According to r2SCAN molecular dynamics, the recoil ejection of O from the surface of bare tetragonal SrTiO3(001), SrO-ended (kick along the outward normal to the O atom, which has 1 O-Ti and 4 O-Sr bonds to the surface and is outermost, 1.21 nm² cell at 0 K) (remark: not checked against measurements; the fragment may still share charge with the slab where its flight was stopped; from the kinematics of one elastic head-on hit from behind, so not a sputtering threshold) has a He ion energy at which the maximum energy transfer equals the threshold recoil energy of 15.0 eV, a Ne ion energy at which the maximum energy transfer equals the threshold recoil energy of 9.72 eV, an Ar ion energy at which the maximum energy transfer equals the threshold recoil energy of 11.7 eV, a Kr ion energy at which the maximum energy transfer equals the threshold recoil energy of 17.8 eV, a Xe ion energy at which the maximum energy transfer equals the threshold recoil energy of 24.8 eV and a minimum incident electron energy to transfer the threshold recoil energy of 65.7 keV.
According to r2SCAN molecular dynamics, the recoil ejection of H from the surface of hydroxylated m-HfO2(-111) (2.3 terminal + 2.3 bridging OH nm⁻²) (outermost H atom with 1 H-O bond to the surface, recoil along the outward surface normal, 1.31 nm² cell, 0 K) (remark: not checked against measurements; from the kinematics of one elastic head-on hit from behind, so not a sputtering threshold) has a He ion energy at which the maximum energy transfer equals the threshold recoil energy of 8.93 eV, a Ne ion energy at which the maximum energy transfer equals the threshold recoil energy of 31.7 eV, an Ar ion energy at which the maximum energy transfer equals the threshold recoil energy of 59.8 eV, a Kr ion energy at which the maximum energy transfer equals the threshold recoil energy of 122 eV, a Xe ion energy at which the maximum energy transfer equals the threshold recoil energy of 190 eV and a minimum incident electron energy to transfer the threshold recoil energy of 2.63 keV.
At the r2SCAN molecular dynamics level, the recoil ejection of Ge from the surface of Ge(100)-(2×1), with one Cl on each dimer atom (kick along the outward normal to the Ge atom, which has 4 Ge-Ge bonds to the surface and lies 3.28 Å below the highest atom, 1.28 nm² cell at 0 K) (remark: this method missed its lab check on differences between elements' cohesive energies; it probably has to squeeze past another atom; from the kinematics of one elastic head-on hit from behind, so not a sputtering threshold) shows a He ion energy at which the maximum energy transfer equals the threshold recoil energy of 51.3 eV, a Ne ion energy at which the maximum energy transfer equals the threshold recoil energy of 14.9 eV, an Ar ion energy at which the maximum energy transfer equals the threshold recoil energy of 11.1 eV, a Kr ion energy at which the maximum energy transfer equals the threshold recoil energy of 10.2 eV, a Xe ion energy at which the maximum energy transfer equals the threshold recoil energy of 11.1 eV and a minimum incident electron energy to transfer the threshold recoil energy of 266 keV.
At the r2SCAN molecular dynamics level, the recoil ejection of O from the surface of bare TiO2(110) (rutile) (θ = 50° from the outward normal, φ random over open azimuths, highest atom O with 2 O-Ti surface bonds, 1.15 nm² cell, T = 0 K) (remark: not checked against measurements; from the kinematics of one elastic head-on hit from behind, so not a sputtering threshold) shows a He ion energy at which the maximum energy transfer equals the threshold recoil energy of 16.9 eV, a Ne ion energy at which the maximum energy transfer equals the threshold recoil energy of 11.0 eV, an Ar ion energy at which the maximum energy transfer equals the threshold recoil energy of 13.2 eV, a Kr ion energy at which the maximum energy transfer equals the threshold recoil energy of 20.1 eV, a Xe ion energy at which the maximum energy transfer equals the threshold recoil energy of 27.9 eV and a minimum incident electron energy to transfer the threshold recoil energy of 73.5 keV.
According to r2SCAN molecular dynamics, the recoil ejection of P from the surface of bare GaP(110) surface (phosphorus at a depth of 2.13 Å from the slab's highest atom, attached through 4 P–Ga bonds, recoiling perpendicularly outward, 0 K, 1.25 nm² cell) (remark: not checked against measurements; it probably has to squeeze past another atom; a weaker kick sends it skimming sideways, and might free it in the end; from the kinematics of one elastic head-on hit from behind, so not a sputtering threshold) has a He ion energy at which the maximum energy transfer equals the threshold recoil energy of 27.4 eV, a Ne ion energy at which the maximum energy transfer equals the threshold recoil energy of 11.6 eV, an Ar ion energy at which the maximum energy transfer equals the threshold recoil energy of 11.3 eV, a Kr ion energy at which the maximum energy transfer equals the threshold recoil energy of 14.1 eV, a Xe ion energy at which the maximum energy transfer equals the threshold recoil energy of 18.0 eV and a minimum incident electron energy to transfer the threshold recoil energy of 138 keV.
According to r2SCAN molecular dynamics, the recoil ejection of H from the surface of initially clean asymmetric-dimer Si(100)-p(2×2) with HCl added to a coverage of 0.8 × 10¹⁴ cm⁻² (H atom 0.49 Å below the topmost atom, with 1 H-Si bond to the surface, recoil along the outward surface normal, 1.18 nm² cell, 0 K) (remark: this method missed its lab check on differences between elements' cohesive energies; from the kinematics of one elastic head-on hit from behind, so not a sputtering threshold) has a He ion energy at which the maximum energy transfer equals the threshold recoil energy of 5.58 eV, a Ne ion energy at which the maximum energy transfer equals the threshold recoil energy of 19.8 eV, an Ar ion energy at which the maximum energy transfer equals the threshold recoil energy of 37.4 eV, a Kr ion energy at which the maximum energy transfer equals the threshold recoil energy of 76.4 eV, a Xe ion energy at which the maximum energy transfer equals the threshold recoil energy of 119 eV and a minimum incident electron energy to transfer the threshold recoil energy of 1.65 keV.
According to r2SCAN molecular dynamics, the recoil ejection of F from the surface of F/W(110) at a coverage of 4.7 atoms/nm² (fluorine at a depth of 0.12 Å from the slab's highest atom, attached through 3 F–W bonds, recoiling perpendicularly outward, 0 K, 0.85 nm² cell) (remark: this method missed its lab check on differences between elements' cohesive energies; from the kinematics of one elastic head-on hit from behind, so not a sputtering threshold) has a He ion energy at which the maximum energy transfer equals the threshold recoil energy of 9.18 eV, a Ne ion energy at which the maximum energy transfer equals the threshold recoil energy of 5.28 eV, an Ar ion energy at which the maximum energy transfer equals the threshold recoil energy of 6.04 eV, a Kr ion energy at which the maximum energy transfer equals the threshold recoil energy of 8.76 eV, a Xe ion energy at which the maximum energy transfer equals the threshold recoil energy of 12.0 eV and a minimum incident electron energy to transfer the threshold recoil energy of 43.8 keV.
At the r2SCAN molecular dynamics level, the recoil ejection of O from the surface of clean wurtzite ZnO(10-10) surface (θ = 25° from the outward normal, φ random over open azimuths, highest atom O with 3 O-Zn surface bonds, 1.34 nm² cell, T = 0 K) (remark: not checked against measurements; a weaker kick sends it skimming sideways, and might free it in the end; from the kinematics of one elastic head-on hit from behind, so not a sputtering threshold) shows a He ion energy at which the maximum energy transfer equals the threshold recoil energy of 12.0 eV, a Ne ion energy at which the maximum energy transfer equals the threshold recoil energy of 7.78 eV, an Ar ion energy at which the maximum energy transfer equals the threshold recoil energy of 9.40 eV, a Kr ion energy at which the maximum energy transfer equals the threshold recoil energy of 14.3 eV, a Xe ion energy at which the maximum energy transfer equals the threshold recoil energy of 19.8 eV and a minimum incident electron energy to transfer the threshold recoil energy of 53.2 keV.
At the r2SCAN molecular dynamics level, the recoil ejection of Mo from the surface of H/Mo(110) at a coverage of 1.2 atoms/nm² (Mo given momentum along the outward surface normal, 10 Mo-Mo and 1 Mo-H bonds to the rest of the surface, Δz = 1.11 Å below the highest atom, 0.84 nm² cell, 0 K) (remark: this method missed its lab check on differences between elements' cohesive energies; it passes close to another atom; from the kinematics of one elastic head-on hit from behind, so not a sputtering threshold) shows a He ion energy at which the maximum energy transfer equals the threshold recoil energy of 49.8 eV, a Ne ion energy at which the maximum energy transfer equals the threshold recoil energy of 13.3 eV, an Ar ion energy at which the maximum energy transfer equals the threshold recoil energy of 9.22 eV, a Kr ion energy at which the maximum energy transfer equals the threshold recoil energy of 7.69 eV, a Xe ion energy at which the maximum energy transfer equals the threshold recoil energy of 7.84 eV and a minimum incident electron energy to transfer the threshold recoil energy of 266 keV.
At the r2SCAN molecular dynamics level, the recoil ejection of Si from the surface of β-phase Si3N4(0001), clean and reconstructed (1.50 nm² cell at 0 K, Si with 3 Si-N bonds to the surface lying 0.66 Å below the highest atom, kick at 50° from the outward normal and a random open azimuth) (remark: not checked against measurements; it probably has to squeeze past another atom; a weaker kick sends it skimming sideways, and might free it in the end; from the kinematics of one elastic head-on hit from behind, so not a sputtering threshold) shows a He ion energy at which the maximum energy transfer equals the threshold recoil energy of 50.4 eV, a Ne ion energy at which the maximum energy transfer equals the threshold recoil energy of 22.6 eV, an Ar ion energy at which the maximum energy transfer equals the threshold recoil energy of 22.7 eV, a Kr ion energy at which the maximum energy transfer equals the threshold recoil energy of 29.3 eV, a Xe ion energy at which the maximum energy transfer equals the threshold recoil energy of 37.9 eV and a minimum incident electron energy to transfer the threshold recoil energy of 230 keV.
According to r2SCAN molecular dynamics, the recoil ejection of I from the surface of I/Cu(111) at a coverage of 1.5 atoms/nm² (I knocked outward at 0° to the surface normal, no atom higher, 3 I-Cu bonds to the substrate, 0.66 nm² supercell at 0 K) (remark: this method missed its lab check on differences between elements' cohesive energies; from the kinematics of one elastic head-on hit from behind, so not a sputtering threshold) has a He ion energy at which the maximum energy transfer equals the threshold recoil energy of 25.8 eV, a Ne ion energy at which the maximum energy transfer equals the threshold recoil energy of 6.47 eV, an Ar ion energy at which the maximum energy transfer equals the threshold recoil energy of 4.21 eV, a Kr ion energy at which the maximum energy transfer equals the threshold recoil energy of 3.20 eV, a Xe ion energy at which the maximum energy transfer equals the threshold recoil energy of 3.06 eV and a minimum incident electron energy to transfer the threshold recoil energy of 154 keV.